{"compound": "aqueous conversion of [Ga(C2H8N2)(H2O)4]³⁺ (octahedral, singlet, ligand bound by 2 amine N) to [Ga(C2H9N2)(OH)(H2O)4]³⁺ (octahedral, singlet, ligand bound by 1 amine N, protonated at amine N)", "system": "balanced by liquid water; ligand, in any protonation state: ethylenediamine", "method": "r²SCAN-D4/SMD//B3LYP-D4 with no outer waters", "remark": "not checked against measurements", "standard Gibbs energy change at 25 °C [kJ/mol]": 3.0}
{"compound": "H interstitial in low-density amorphous InGaZnO4 (5.53 g/cm³)", "system": "simulation cell of 168 atoms, sample ID 4, Fermi level at the conduction band bottom, energies vs. ½H2", "method": "DFT-HSE06", "remark": "a learned potential made the glass; the activation energy is too high, to judge by measurements; corrected for the glass's own relaxation", "lowest formation energy plus long-range migration barrier (charge +1) [eV]": 0.32}
{"compound": "rutile modification of TiO2", "system": "(111) film of C2/m symmetry, in-plane lattice interpolated 25% of the way from unstrained to RhO2, rutile prototype axes a ≤ b", "method": "PBEsol on r²SCAN+rVV10 geometries", "remark": "not checked against measurements; its symmetry isn't settled", "mean Born effective charge of Ti along a [e]": 6.31, "mean Born effective charge of Ti along b [e]": 6.31, "mean Born effective charge of Ti along c [e]": 7.62, "mean Born effective charge of O along a [e]": -3.15, "mean Born effective charge of O along b [e]": -3.15, "mean Born effective charge of O along c [e]": -3.81}
{"compound": "low quartz (SiO2)", "system": "Zr_Si–H_i pair, defect charge of +1", "method": "DFT-r2SCAN", "Bader charge of O (one atom 1.0 Å from the defect's centre) [e]": -1.47, "Bader charge of O (one atom 2.1 Å from the defect's centre) [e]": -1.41, "Bader charge of Si (one atom 2.6 Å from the defect's centre) [e]": 3.22, "Bader charge of O (one atom 2.7 Å from the defect's centre) [e]": -1.42, "Bader charge of O (one atom 3.0 Å from the defect's centre, the lower in value of 2 sorts there) [e]": -1.61, "Bader charge of O (one atom 3.0 Å from the defect's centre, the higher in value of 2 sorts there) [e]": -1.41}
{"compound": "shorted BaTiO3-based FeCAP (P4mm phase, (001) orientation) with Pt(001) electrodes", "system": "17 cation planes thick, ending in TiO2, at -2% biaxial strain, fcc Pt strained to fit the film, abrupt single-domain model, at the interface that the polarization points away from", "method": "r²SCAN+rVV10", "remark": "not checked against measurements", "areal density of contacts from the film's O to the electrode's Pt [per nm²]": 13.2, "shortest length of contacts from the film's O to the electrode's Pt [Å]": 2.12, "mean length of contacts from the film's O to the electrode's Pt [Å]": 2.12, "areal density of contacts from the film's Ti to the electrode's Pt [per nm²]": 26.5, "shortest length of contacts from the film's Ti to the electrode's Pt [Å]": 2.93, "mean length of contacts from the film's Ti to the electrode's Pt [Å]": 2.93}
{"compound": "diamond cubic Si", "space_group": "Fd-3m", "system": "S on Si's site next to interstitial Cl, charge 0, spin 1/2, about Cs symmetry, nucleus: Si with 4 Si at 2.35 to 2.36 Å, 3.4 Å from the atom with the most spin", "method": "PBEsol on HSE06 geometries", "remark": "the isotropic part lacks core polarization", "isotropic ²⁹Si hyperfine coupling a [MHz]": -24.5, "axial ²⁹Si hyperfine coupling b (A∥ = a + 2b) [MHz]": 0.76}
{"compound": "zinc-blende Ge0.5Si0.5", "system": "point defect Ca_Ge", "method": "DFT-r2SCAN", "Bader charge of the Ca atom (defect charge 0) [e]": 1.34, "Bader charge of the Ca atom (defect charge -1) [e]": 1.33, "Bader charge of the Ca atom (defect charge -2) [e]": 1.32}
{"compound": "one F atom on free-standing pristine monolayer h-BN", "method": "HSE06-D3(BJ) on r²SCAN+rVV10 geometries", "remark": "r2SCAN+rVV10 missed the one such barrier measured; bonds of the sheet break open; partly strain, at r2SCAN+rVV10's lattice constant", "energy relative to the free atom (at the transition state for passing through) [eV]": 4.11, "energy relative to ½ F2 (at the transition state for passing through) [eV]": 4.87}
{"compound": "Al–S pair (neutral atoms, isolated)", "system": "pair potential normalized to the Coulomb repulsion of the bare nuclei, lowest electronic state obtained", "method": "scalar-relativistic r²SCAN", "remark": "not checked against measurements", "screening function (1.5 Å apart)": 0.00135, "screening function (1.6 Å apart)": -0.000264, "screening function (1.8 Å apart)": -0.00219}
{"compound": "a-InZnO (In:Zn = 1:1)", "system": "O atom (bonded to 2 In and 2 Zn at 1.89 to 2.15 Å), quenched structure 4, no defects", "method": "r²SCAN with semicore states", "remark": "such values missed their lab check; a learned potential made the glass", "quadrupole coupling C_Q of ¹⁷O [MHz]": 1.61}
{"compound": "Ir(111)-(2×2) with 0.25 ML of O in fcc sites", "system": "surface Ir atom (bonded to 9 Ir, and to N of the adsorbate; 1.2 Å below the adsorbate-free surface's top heavy atom) beside adsorbed atomic N, coverage 0.98 × 10¹⁴ cm⁻²", "method": "r²SCAN on r²SCAN+rVV10 geometries", "Bader charge of Ir (ground state) [e]": 0.20, "Bader charge of Ir (with the core hole, counting its charge) [e]": 0.04}
{"compound": "hydroxylated monoclinic ZrO2(-111) facet bearing 4.5 bridging OH groups per square nanometer", "system": "dichlorobis(cyclopentadienyl)hafnium adsorbed, in-plane cell area 1.33 nm², pressure of the gas 10 Pa", "method": "transition-state theory on r²SCAN+rVV10", "remark": "not checked against measurements; includes a rearrangement of the surface", "log10 of the equilibrium fractional coverage by the intact molecule, ignoring reactions (250 °C)": -0.2}
{"compound": "the gas-phase dissociative ionization e⁻ + ZnMe2(OMe2) → ZnMe(OMe2) + CH3⁺ + 2 e⁻", "method": "r²SCAN-D4//ωB97X-D3(BJ)", "remark": "not checked against measurements", "thermochemical threshold energy at 0 K [eV]": 13.12}
{"compound": "RhSi", "space_group": "Pnma", "system": "bound N–vacancy pair, with the vacancy on the Si site,", "method": "DFT-r2SCAN", "remark": "not checked against measurements", "log10 of the vacancies per host atom needed to trap half of the N (100 °C)": -15.9, "log10 of the vacancies per host atom needed to trap half of the N (400 °C)": -9.2, "log10 of the vacancies per host atom needed to trap half of the N (800 °C)": -6.1}
{"compound": "gas-phase reaction Zn(dmamp)2 → Zn(dmamp) + dmamp", "system": "dmamp: 1-dimethylamino-2-methyl-2-propoxo", "method": "a collision-limit estimate on r²SCAN-D4//PBE0-D3(BJ)", "remark": "not checked against measurements", "log10 of an upper bound on the high-pressure rate constant in s⁻¹ (200 °C)": -19.6, "log10 of an upper bound on the high-pressure rate constant in s⁻¹ (300 °C)": -12.3, "log10 of an upper bound on the high-pressure rate constant in s⁻¹ (400 °C)": -7.2}
{"compound": "Pt(111) with 3.7 Cl per nm² on its terrace", "system": "etch step *PtCl2 + *Cl → PtCl3(g) (the Pt is an adatom, and takes Cl from the terrace), 1.07 nm² cell", "method": "r²SCAN+rVV10", "remark": "not checked against measurements; its electronic state is in doubt; the open-shell product is less sure", "reaction energy (to the separated products) [eV]": 4.13, "desorption energy of the gaseous product [eV]": 4.22, "desorption energy of the gaseous product (from its lowest adsorbed form found) [eV]": 4.28}
{"compound": "Re3N", "space_group": "P-6m2", "system": "grain-boundary-free, perfectly rough surfaces (p = 0), orientationally averaged", "method": "r²SCAN + a Boltzmann size-effect model", "remark": "not checked against measurements; its bulk resistivity comes from a calculation that missed its lab check", "thin-film resistivity at 295 K (5 nm thick) [μΩ cm]": 24.0, "thin-film resistivity at 295 K (10 nm thick) [μΩ cm]": 19.2, "thin-film resistivity at 295 K (20 nm thick) [μΩ cm]": 16.9, "thin-film resistivity at 295 K (50 nm thick) [μΩ cm]": 15.5}
{"compound": "the aqueous equilibrium [Ti(C2H3O2)(OH)3(H2O)] + H2O ⇌ [TiO(C2H3O2)(OH)2(H2O)2]⁻ + H⁺", "system": "ligand, in any protonation state: acetate", "method": "ωB97M-V/SMD//B3LYP-D4 with 12 explicit outer waters", "remark": "this method missed its lab check; the method's mean absolute error on like measurements is 1.6 log units", "pKa at 25 °C": 7.4, "standard Gibbs energy of reaction at 25 °C [kJ/mol]": 42.0}
{"compound": "Ru(0001) with a quarter monolayer of atomic oxygen adsorbed at hcp hollows in a (2×2) arrangement", "system": "Ti atom (in Cl3Ti; bonded to 3 Cl, and to 2 O and Ru of the surface) of reacted TiCl4 (split into Cl3Ti (on O and Ru) and Cl (on Ru)), coverage 0.99 × 10¹⁴ cm⁻²", "method": "r²SCAN on r²SCAN+rVV10 geometries", "remark": "other products may be lower", "Bader charge of Ti (ground state) [e]": 2.05, "Bader charge of Ti (with the core hole, counting its charge) [e]": 1.69, "adsorbate's gain of Bader electrons with the core hole (which overstates the charge transfer)": 1.21}
{"compound": "adsorbed SiH2Cl2 on rutile TiO2(110) after fluorination to 5.2 terminal plus 5.2 bridging F per nm²", "system": "coverage 0.87 per nm², reacted: split into SiHF2Cl (with F2 from the surface, unbound) and HCl (unbound), 1 Si-H and 1 Si-Cl bonds opened and 1 Cl-H bond formed", "method": "RPBE-D3//r²SCAN+rVV10", "remark": "not checked against measurements; electrons probably enter the slab's conduction band, so it's sensitive to the cell and method; depends on the slab's thickness; the surface is metastable, as it has a lower form; other products may be lower", "reactive adsorption energy from the gas (negative if exothermic) [eV]": -1.87}
{"compound": "gas-phase dissociative ionization e⁻ + Ta(NEt2)3 → Ta(NEt2)2⁺ (rearranged) + NEt2 + 2 e⁻", "method": "B2GP-PLYP-D3(BJ)//ωB97X-D3(BJ)", "remark": "not checked against measurements; a ground state's spin is unsure", "thermochemical threshold energy at 0 K [eV]": 9.28}
{"compound": "MoOCl4···Si(NH2)(OSiH3)3 pre-reactive complex leading to Mo(NHSi(OSiH3)3)(OH)Cl4 in the gas phase", "system": "singlet; second reactant: a molecular model of an amino group on oxide; surface modeled: silicon oxynitride", "method": "ωB97X-D3(BJ)", "entropy at 298 K and 1 bar relative to the separated reactants [J/(mol K)]": -206.5, "total Hirshfeld charge on the first reactant's atoms [e]": -0.13}
{"compound": "oxygen vacancy near the a-Al2O3/a-In3GaZn2O8 interface", "system": "site with 1 Ga, 2 In and 1 Zn neighbors in amorphous In3GaZn2O8, 1.4 Å away from interface 2", "method": "HISS", "remark": "one site in one model; shallow levels aren't counted; a lower structure may be missing", "stable charge with the Fermi level at the VBM of amorphous In3GaZn2O8 [e]": 2, "stable charge with the Fermi level at the CBM of amorphous In3GaZn2O8 [e]": 0.00}
{"compound": "the reaction Mo(NH)I2* → MoI2* + NH* on Mo/N-terminated β-Mo2N(001)", "method": "RPBE//rev-vdW-DF2", "remark": "the program warned about an electronic state", "activation barrier from the adsorbed reactant [eV]": 0.87}